DFT results

r2SCAN on HSE06 geometries run on diamond cubic Si (Fd-3m), S on Si's site next to interstitial F, charge 0, spin 1/2, about Cs symmetry, nucleus: Si with 1 F at 1.62 Å and 3 Si at 2.32 to 2.33 Å, 4.42 Å from the atom with the most spin (remark: probably depends on the cell's size; sensitive to the k-mesh; the isotropic part lacks core polarization) finished: isotropic HFCC of ²⁹Si = -20.5 MHz, A_dip(²⁹Si) (A∥ = A_iso + 2A_dip) = -1.83 MHz